Computed values

When cubic GaAs(110) with a cubic Gd2Ti2O7(110) overlayer is calculated with r2SCAN+rVV10 with HSE06 band edges (remark: 4f levels left out), the valence-band edge of Gd2Ti2O7 above that of GaAs is -3.26 eV and the conduction-band edge of Gd2Ti2O7 above that of GaAs is -0.0783 eV.
When orthorhombic GeS(100) with an orthorhombic FeAs2(010) overlayer is calculated with r2SCAN+rVV10 with HSE06 band edges, the valence-band edge of FeAs2 above that of GeS is -0.380 eV and the conduction-band edge of FeAs2 above that of GeS is -0.745 eV.
We ran r2SCAN+rVV10 with HSE06 band edges on cubic Si(111) with a tetragonal Ag2BaGeS4(100) overlayer and found that its valence-band edge of Ag2BaGeS4 above that of Si is -0.135 eV and its conduction-band edge of Ag2BaGeS4 above that of Si is 0.376 eV.
When tetragonal CuGaSe2(110) with an orthorhombic CaSnO3(001) overlayer, lattice match 2 is calculated with r2SCAN+rVV10 with HSE06 band edges, the valence-band edge of CaSnO3 above that of CuGaSe2 is -2.94 eV and the conduction-band edge of CaSnO3 above that of CuGaSe2 is -0.100 eV.
When Ia-3 Pr2O3(110) on Pm-3m BaSnO3(110) is calculated with r2SCAN+rVV10 with HSE06 band edges (remark: 4f levels left out), the valence-band edge of Pr2O3 above that of BaSnO3 is 0.729 eV and the conduction-band edge of Pr2O3 above that of BaSnO3 is 3.19 eV.
When cubic Xe(111) with a rhombohedral Bi2Te2Se(0001) overlayer is calculated with r2SCAN+rVV10 with HSE06 band edges, the valence-band edge of Bi2Te2Se above that of Xe is 2.69 eV and the conduction-band edge of Bi2Te2Se above that of Xe is -3.98 eV.
When orthorhombic GdScO3(001) with a cubic BaO(100) overlayer is calculated with r2SCAN+rVV10 with HSE06 band edges (remark: 4f levels left out), the valence-band edge of BaO above that of GdScO3 is 0.650 eV and the conduction-band edge of BaO above that of GdScO3 is -2.41 eV.
We ran r2SCAN+rVV10 with HSE06 band edges on tetragonal CuInS2(110) with a rhombohedral KPrS2(10-11) overlayer (remark: 4f levels left out) and found that its valence-band edge of KPrS2 above that of CuInS2 is -0.793 eV and its conduction-band edge of KPrS2 above that of CuInS2 is 1.09 eV.
When cubic MgAl2O4(100) with a cubic CaS(100) overlayer is calculated with r2SCAN+rVV10 with HSE06 band edges, the valence-band edge of CaS above that of MgAl2O4 is 1.93 eV and the conduction-band edge of CaS above that of MgAl2O4 is -1.95 eV.
We ran r2SCAN+rVV10 with HSE06 band edges on cubic GaAs(110) with a tetragonal ZnIn2Se4(100) overlayer and found that its valence-band edge of ZnIn2Se4 above that of GaAs is -0.657 eV and its conduction-band edge of ZnIn2Se4 above that of GaAs is -0.146 eV.
When monoclinic Gd3BiO3(100) with a tetragonal ThOSe(001) overlayer is calculated with r2SCAN+rVV10 with HSE06 band edges (remark: 4f levels left out), the valence-band edge of ThOSe above that of Gd3BiO3 is -1.86 eV and the conduction-band edge of ThOSe above that of Gd3BiO3 is -1.17 eV.
When cubic BaSnO3(110) with a rhombohedral Sr2NI(10-14) overlayer is calculated with r2SCAN+rVV10 with HSE06 band edges, the valence-band edge of Sr2NI above that of BaSnO3 is 2.41 eV and the conduction-band edge of Sr2NI above that of BaSnO3 is 2.63 eV.
We ran r2SCAN+rVV10 with HSE06 band edges on tetragonal CuGaTe2(110) with a cubic PbF2(110) overlayer and found that its valence-band edge of PbF2 above that of CuGaTe2 is -3.21 eV and its conduction-band edge of PbF2 above that of CuGaTe2 is 1.02 eV.
We ran r2SCAN+rVV10 with HSE06 band edges on tetragonal LaSF(001) with a trigonal Nd2O2Se(01-11) overlayer (remark: 4f levels left out) and found that its valence-band edge of Nd2O2Se above that of LaSF is 0.668 eV and its conduction-band edge of Nd2O2Se above that of LaSF is 1.30 eV.
When P212121 BaGeO3(001) on F-43m InP(100) is calculated with r2SCAN+rVV10 with HSE06 band edges, the valence-band edge of BaGeO3 above that of InP is -3.19 eV and the conduction-band edge of BaGeO3 above that of InP is 0.935 eV.
When cubic Si(111) with a rhombohedral Ba2PCl(0001) overlayer, lattice match 3 is calculated with r2SCAN+rVV10 with HSE06 band edges, the valence-band edge of Ba2PCl above that of Si is -0.0982 eV and the conduction-band edge of Ba2PCl above that of Si is 0.601 eV.